Calculated properties

Hf4C3N (110) in P4/mmm, 4.6 Å film; SOGGA (remark: doubtful); workfunction 2.84 eV
Sr4ZnIn, (110) thin film, about 8 Å thick, with Ga for the outermost In; HSE12+SOC; workfunction 2.80 eV
HfZrSn (001) in Pnma, 13.6 Å film; GAM; workfunction 3.13 eV
RuCuAl2 (110) in Fm-3m, 10.5 Å film; GGA-PBEsol; workfunction 4.79 eV
Ru (10-11), 8.2 Å film; HSE; workfunction 4.93 eV; vs measured: Ru (hexagonal close packed, P63/mmc): work function 4.71 eV
Pd2AuBi (110) in Fm-3m, 4.6 Å film; r2SCAN+SOC; workfunction 4.43 eV
LaAu2ZnAl in I-4m2, (100) surface, 8.4 Å film; GGA-PBEsol; workfunction 3.75 eV
TaSSe, Br dopant on a S site (Br_S) in a sheet, 1 in 12; GGA-PBEsol (remark: doubtful); workfunction 5.58 eV
Co5Pt2 (100) in C2/m, 8.0 Å film; HSE; workfunction 4.33 eV
Ba3Ag2Sn2 (010) in C2/m, 7.4 Å film; HSE; workfunction 2.86 eV
Ti3Ni3GeSi2, (10-10) film, about 10 Å thick (on the ordered crystal's own axes); vdW-DF3-opt1; workfunction 3.85 eV
Mn2Ga2Se5 in P-3m1, 2D form, 2 layers; r²SCAN (remark: not the ground state); workfunction 4.04 eV
In8Sn3 in C2/m, (100) surface, 15.3 Å film; HSE12 (remark: doubtful: the cells may differ in a second way, such as a distortion that only some of them made, so their differences needn't come from the stated change); workfunction 3.88 eV
Ni6In2C (111) in Fm-3m, 17.3 Å film; HSE; workfunction 4.80 eV
ScAgP2Se6, Bi substituting for Se in a sheet, 1 in 18; TM (remark: doubtful); workfunction 5.04 eV
Au3Sn2Ge2 (110) in C2/m, 11.3 Å film; AM05; workfunction 4.26 eV
In3Se2S2 (001) in C2/m, 6.6 Å film; GGA-PBEsol; workfunction 4.72 eV
MnCo2Al (110) in Fm-3m, 8.0 Å film; HSE (remark: doubtful); workfunction 4.55 eV
Nb3CN2 (010) in P2_1, 15.6 Å film; HSE; workfunction 3.40 eV
ZrTi6Ge4 (0001) in R-3m, 14.0 Å film; HSE12s; workfunction 4.63 eV
Mg2Ru2P (100) in P4/mbm, 6.0 Å film; GGA-PBEsol; workfunction 3.73 eV
Sc3Hf4Zr4 (110) in Immm, 7.7 Å film; GGA-PBEsol; workfunction 4.23 eV
SnGe4C (010) in Cm, 5.7 Å film; LDA; workfunction 4.88 eV
Ti4RhAg (110) in P4/mmm, 4.2 Å film; HISS; workfunction 4.02 eV
IrCoGe2 in P4/mmm, (110) surface, 4.1 Å film; GGA-PBEsol; workfunction 4.99 eV
Hf2Mn3Ge (10-10) in P6_3/mmc, 4.3 Å film; r²SCAN (remark: doubtful: the cell isn't fully relaxed); workfunction 3.92 eV
NaBa2RuO6, (110) film, about 12 Å thick; GGA-PBEsol; workfunction 4.43 eV
CoSe, Te dopant on a Se site (Te_Se) in a sheet, 1 in 18; SOGGA (remark: doubtful); workfunction 4.28 eV
Au2AgZn4 in R-3m, (0001) surface, 13.8 Å film; HSE12s (remark: doubtful); workfunction 4.06 eV
AuAg2 (100) in Immm, 8.5 Å film; r²SCAN (remark: doubtful); workfunction 4.36 eV
Y5InTe4, (001) thin film, about 9 Å thick (on the ordered crystal's own axes), with Ga for the outermost In; HSE; workfunction 3.04 eV
Cu2Al (10-10) in P-3m1, 7.1 Å film; LDA (remark: doubtful: the cells may differ in a second way, such as a distortion that only some of them made, so their differences needn't come from the stated change); workfunction 4.62 eV